{"formula": "Co4Mn2SbAs", "sg": "P4/mmm", "xc": "r2SCAN meta-GGA", "average volume per atom [Å3/atom]": 12.6}